Calculated properties

formula, space group, case, method, remark, result, measured
BaSrHf2O6, R3, -, r2SCAN+D3(BJ)-ATM, -, harmonic mean of the directional hole effective masses 2.563 m₀; frequency of the highest optical mode at Γ in the computed cell 678.3 1/cm, -
Zn4S3Te, R3m, -4.5% uniaxial strain along [0001], DFT-LDA, -, E_strained − E_unstrained 15.54 meV per atom; axial stress under uniaxial loading (tensile positive) -5.203 GPa, -
LiBiOSe, P4/nmm, -2.25% biaxial strain in the (001) plane, DFT (r2SCAN), -, out-of-plane strain ε⊥ for the (001) orientation 1.949 %, -
TaSn3S5Se3, Pm, on the lattice of VSn3S5Se3, BEEF-vdW, doubtful: it relaxed to a cell whose proportions differ from the given one's by over 8%, electronic density of states near the Fermi level (within about 0.4 eV) 0.185 states/eV per atom, -
ZrSnO4, I41/a, -, MS-PBEl, -, E_form -2.43 eV atom⁻¹, -
ZrTiNi4Si4, Cmmm, -, DFT (PBEsol), -, mean atomic volume 13.1 Å3/atom, -
K2TiNbO6, Fm-3m, -, DFT (PBEsol), -, Poisson's ratio νH in the Hill approximation 0.249; longitudinal acoustic velocity (polycrystalline average) 8.549 km/s; aggregate shear-wave velocity VS 4.945 km/s; Debye temperature (elastic) 707.0 K, -
Rb2CsKAg4S4, C2/m, +1% biaxial strain in the (100) plane, DFT (PBEsol), without LO-TO splitting, highest phonon wavenumber at q = 0 (without LO–TO splitting) 267 1/cm, -
Cu2Ga2STe3, C2, +5.4% shear strain between [100] and [010], DFT (PBEsol), -, softest optical mode frequency at q = 0 (negative if unstable) 59.44 1/cm, -
CoPSe, P213, -, HSEsol+SOC, -, calculated minimum vertical band gap 2.024 eV, -
ScNiAl, P-62m, -, DFT (r2SCAN), -, mean atomic volume 15.7 Å3/atom, -
Sc2InAlN4, P4mm, +0.75% biaxial strain in the (001) plane, PET-OMat-S (machine-learned potential), -, E_strained − E_unstrained 1.225 meV per atom; mean biaxial stress (tension positive) 2.280 GPa, -
Ba2AgCuSb2, P-6m2, on the lattice of Ba2AgCuAs2, rev-vdW-DF2, without LO-TO splitting, highest phonon wavenumber at q = 0 (without LO–TO splitting) 218 1/cm, -
RuRhPtAl3, Amm2, -, TM, doubtful: it includes the strain energy of another functional's geometry, E_form -0.96 eV atom⁻¹, -
Na2ZrO3, Cmmm, -, hybrid DFT (HSE06), -, mass per unit volume 3.972 g/cm^3; ⟨dNN⟩ 2.161 angstrom; lattice constant a 4.361 angstrom; unit cell dimension b 10.91 angstrom; c-axis lattice parameter 3.255 angstrom; average Na-site bond length (5 nearest neighbors) 2.313 angstrom, Na2ZrO3 (C2/c): density 4 g/cm³
Cd5PbSSe5, R3, -, DFT (PBEsol), -, mean atomic volume 29.0 Å3/atom, -
K2Na2SeTe, P4mm, -, DFT (r2SCAN), -, softest optical mode frequency at q = 0 (negative if unstable) 70.38 1/cm; one-third of the trace of the high-frequency dielectric tensor 3.719; long-wavelength refractive index n∞ averaged over polarisation directions 1.928; signed birefringence (nε − nω) -0.011, -
Cr5Ta, P6/mmm, -, DFT (r2SCAN), -, E_form 0.49 eV atom⁻¹, -
HfCuGa, P-6m2, -, hybrid DFT (HSE06), -, Debye temperature (elastic) 375.5 K, -
Cs2AuBr, P4/mmm, -, WC, -, E_form -1.04 eV atom⁻¹, -
CsTlGeCl5Br, Imm2, -, DFT-LDA, -, E_form -1.34 eV atom⁻¹, -
V5Ni, P2/m, +0.5% biaxial strain in the (001) plane, PET-OMat-S (machine-learned potential), -, softest optical mode frequency at q = 0 (negative if unstable) 145.6 1/cm, -
CoAu3, P4/mmm, -, DFT (r2SCAN), not the ground state; without LO-TO splitting, highest phonon wavenumber at q = 0 (without LO–TO splitting) 208 1/cm, -
CsRbAg2S2, P4mm, -, hybrid DFT (HSE06), -, calculated minimum vertical band gap 1.742 eV, -